- baddeleyite-type HfO2, Hf-site Mn (Mn_Hf), spin state with total moment 4 μB for defect charge +1 and 3 μB for defect charge 0: DD-r2SCAN (remark: the spin is unsure) mass-weighted displacement ΔQ between the charge states (+1/0) 2.98 amu^½ Å, largest displacement of an atom between the charge states (+1/0) 0.16 Å